- Mo(110) with no preadsorbed species, band of the bend of CH bonded to two C and two Mo (mixed with the bend of CH bonded to two C and Mo; C-C stretch of CH bonded to two C and two Mo; the 6th highest in wavenumber of 7 such; 2 modes per cell) at the reacting site after the step RuCp2 → Ru(C5H5)* + C5H5*, 1.1 nm² supercell: r2SCAN+rVV10 (remark: such values missed their lab check in r2SCAN+rVV10; the product may have lower forms) position of the band's lowest-lying mode in the harmonic approximation 870 cm-1, highest harmonic frequency in the band 875 cm-1
- hydroxylated α-Al$_2$O$_3$(0001) surface with 15.3 bridging OH groups per nm², band of the symmetric C-H stretch of CH3 bonded to Al (5 modes per cell) at the reacting site after the step O-SiMe3* + Al2Me6 → O-Al2Me5* + SiMe4 (earlier: SiMe3(NMe2) binds at O-H and loses NMe2 as HNMe2), 1.4 nm² supercell: r2SCAN+rVV10 (remark: such values missed their lab check in r2SCAN+rVV10; the product may have lower forms) position of the band's lowest-lying mode in the harmonic approximation 2958 cm-1, highest harmonic frequency in the band 2992 cm-1, harmonic wavenumber for polarization perpendicular to the surface 2981 cm-1, harmonic wavenumber ν̃ probed by an in-plane electric field 2968 cm-1
- Si(110) surface with all other sites capped by H, band of the antisymmetric deformation of CH3 bonded to Si (2 modes per cell) at the reacting site after the step SiH3CH3(g) → SiH3* + CH3* (at two bonded surface atoms (bare Si and bare Si)), 1.3 nm² supercell: r2SCAN+rVV10 (remark: the product may have lower forms) position of the band's lowest-lying mode in the harmonic approximation 1431 cm-1, highest harmonic frequency in the band 1436 cm-1
- 4H-SiC(0001), with one H on each top Si atom, band of the symmetric N-C stretch of CH3 bonded to N (mixed with the rock of CH3 bonded to N; 3 modes per cell) at the reacting site after the step Si-H* + Hf(NMe2)4 → Si-Hf(NMe2)3* + HNMe2, 1.0 nm² cell: r2SCAN+rVV10 (remark: the product may have lower forms) position of the band's lowest-lying mode in the harmonic approximation 963 cm-1, highest harmonic frequency in the band 985 cm-1, harmonic wavenumber for polarization perpendicular to the surface 985 cm-1, harmonic wavenumber ν̃ probed by an in-plane electric field 963 cm-1
- (101)-oriented alpha-cristobalite SiO$_2$ with 4.9 Q3 Si-OH surface sites per nm², band of the C-H stretch of CH bonded to two C and Hf (mixed with the O-H stretch of hydrogen-bonded OH bonded to Si; 11 modes per cell) at the reacting site after the step O-Hf(C5H5)2Cl* + H2O → O-Hf(C5H5)2(OH)* + HCl (earlier: HfCp2Cl2 binds at O-H and loses Cl as HCl), 1.6 nm² supercell: r2SCAN+rVV10 (remark: such values missed their lab check in r2SCAN+rVV10; the product may have lower forms) position of the band's lowest-lying mode in the harmonic approximation 3198 cm-1, highest harmonic frequency in the band 3251 cm-1
- Si$_{0.25}$Ge$_{0.75}$(001)-2×1 (clean), band of the bend of SiH bonded to two Ge and Si (2 modes per cell) at the reacting site after the step AsH3(g) → AsH2* + H* (at the two atoms of one dimer (bare Si and bare Si)), 2.5 nm² supercell: r2SCAN+rVV10 (remark: the product may have lower forms) position of the band's lowest-lying mode in the harmonic approximation 608 cm-1, highest harmonic frequency in the band 616 cm-1
- bare Ru(0001), band of the bend of CH bonded to two C and Co (mixed with the C-C stretch of CH bonded to two C and Co; the highest in wavenumber of 6 such; 2 modes per cell) at the reacting site after the step CoCp(CO)2 → Co(C5H5)(CO)* + CO*, 1.0 nm² cell: r2SCAN+rVV10 (remark: such values missed their lab check in r2SCAN+rVV10; the product may have lower forms) position of the band's lowest-lying mode in the harmonic approximation 1435 cm-1, highest harmonic frequency in the band 1441 cm-1
- (10-10) face of beta-Si$_3$N$_4$ carrying 4.5 NH$_2$ sites and 4.5 NH sites per nm², band of the symmetric N-H stretch of NH2 bonded to Si (2 modes per cell) at the reacting site after the step N-H* + HfCl4 → N-HfCl3* + HCl, 1.3 nm² supercell: r2SCAN+rVV10 (remark: such values missed their lab check in r2SCAN+rVV10; the product may have lower forms) position of the band's lowest-lying mode in the harmonic approximation 3511 cm-1, highest harmonic frequency in the band 3517 cm-1
- Cu(100) with no preadsorbed species, band of the antisymmetric deformation of CH3 bonded to N (3 modes per cell) at the reacting site after the step SiMe3(NMe2) → SiMe3* + NMe2*, 1.0 nm² supercell: r2SCAN+rVV10 (remark: such values missed their lab check in r2SCAN+rVV10; the product may have lower forms) position of the band's lowest-lying mode in the harmonic approximation 1442 cm-1, highest harmonic frequency in the band 1482 cm-1
- OH-covered monoclinic HfO$_2$(-111) (2.3 terminal OH nm⁻², 2.3 bridging OH nm⁻²), band of the bend of OH bonded to two Hf (the higher in wavenumber of 2 such; 2 modes per cell) at the reacting site before the step O-H* + Si2Cl6 → O-Si(SiCl3)Cl2* + HCl (SiCl3 = trichlorosilyl), 1.3 nm² supercell: r2SCAN+rVV10 (remark: such values missed their lab check in r2SCAN+rVV10) position of the band's lowest-lying mode in the harmonic approximation 1081 cm-1, highest harmonic frequency in the band 1089 cm-1
- saturated AlN(10-10) with one Al–NH$_2$ bond per topmost Al and one N–H bond per topmost N, band of the rock of CH3 bonded to N (mixed with the rock of CH3 bonded to C; the higher in wavenumber of 2 such; 3 modes per cell) at the reacting site after the step N-H* + Hf(NEtMe)4 → N-Hf(NEtMe)3* + HNEtMe, 0.9 nm² supercell: r2SCAN+rVV10 (remark: noisy force constants; the product may have lower forms) position of the band's lowest-lying mode in the harmonic approximation 1215 cm-1, highest harmonic frequency in the band 1240 cm-1
- amorphous InGaZnO$_4$ surface model (OH coverage = 6.9 nm⁻²), band of the rock of CH3 bonded to C (the 2nd highest in wavenumber of 3 such; 2 modes per cell) at the reacting site before the step O-SiH2(NHtBu)* + H2O → O-SiH2(OH)* + tBuNH2 (earlier: SiH2(NHtBu)2 binds at O-H and loses NHtBu as tBuNH2), 1.2 nm² supercell: r2SCAN+rVV10 (remark: such values missed their lab check in r2SCAN+rVV10; one small patch, and a learned potential made the glass) position of the band's lowest-lying mode in the harmonic approximation 1047 cm-1, highest harmonic frequency in the band 1059 cm-1